Simulation summary

Q: What does DFT-PBE give for Ni₃Au₂Cd₃ (#47) (+1.6% biaxial strain parallel to (001), zero out-of-plane strain)?
A: The lowest optical phonon at the zone centre (negative if imaginary) is 50.78 cm⁻¹.

Task: estimate the MACE-MPA-0+D3(BJ) (machine-learned potential) result for HfZrSn₂S₈ (#12).
Answer: lowest optical phonon at the zone centre (negative if imaginary) 43.53 cm⁻¹

Q: What does DFT-r2SCAN give for ReO3-type WO₃ (+1.2% [111] uniaxial strain)?
A: The lowest optical phonon at the zone centre (negative if imaginary) is -282.1 cm⁻¹.

Q: What does DFT-PBEsol give for C₃Si (#115) (under biaxial strain of -1% in the (001) plane)?
A: The lowest optical phonon at the zone centre (negative if imaginary) is 470.3 cm⁻¹ and the mean electronic relative permittivity is 7.235.

Q: What does MACE-MPA-0+D3(BJ) (machine-learned potential) give for a 2D sheet of GaTe (biaxially strained in plane by +1.5%)?
A: The lowest optical phonon at the zone centre (negative if imaginary) is 44.48 cm⁻¹.

Q: What does MACE-MPA-0 (machine-learned potential) give for La₂TaNbO₈ (#5)?
A: The lowest optical phonon at the zone centre (negative if imaginary) is 76.92 cm⁻¹.

Q: What does DFT-PBEsol give for YSc2InN4 (P4mm) (-2.25% biaxial strain in the (001) plane, other dimensions held)?
A: The lowest optical phonon at the zone centre (negative if imaginary) is 111.8 cm⁻¹.

Q: What does SevenNet-0+D3(BJ) (machine-learned potential) give for NaMgAs (P4/nmm)?
A: The lowest optical phonon at the zone centre (negative if imaginary) is 95.90 cm⁻¹.